Simulation summary

Formula & Space group & Case & Theory & Result \\
\hline
YPdAg$_{2}$ & I4/mmm, No. 139 & start: r²SCAN & G₀W₀@r2SCAN & quasiparticle renormalization factor Z at E$_{F}$ from G₀W₀ on top of r²SCAN 0.74; G0W0 band narrowing at the Fermi level (r2SCAN starting point) -3 %; occupied bandwidth from G₀W₀ on top of r²SCAN 7.28 eV \\
Ca$_{2}$FeIrO$_{6}$ double perovskite & - & - & time-dependent r2SCAN & energy of the dominant peak in the electron energy-loss spectrum from time-dependent DFT 35.8 eV \\